DFT results

InB3Sb2As2 (Amm2), -1.5% biaxial strain in the (001) plane
functional: PBEsol
lowest zone-center optical phonon frequency (negative if imaginary): 32.25 cm^-1